Simulation summary

Mg2Si2AsP3 [C2] by r²SCAN → formation enthalpy -0.50 eV atom⁻¹
AlGaPb₂S₅ [Cmc2₁, orthorhombic] by r²SCAN → formation enthalpy -0.86 eV atom⁻¹
Ca₂Ge₄Ir₃Zn [P4̄m2, tetragonal] by r²SCAN → formation enthalpy -0.56 eV atom⁻¹
Al₄Ge₆La₃ [P3̄m1, trigonal] by r²SCAN → formation enthalpy -0.60 eV atom⁻¹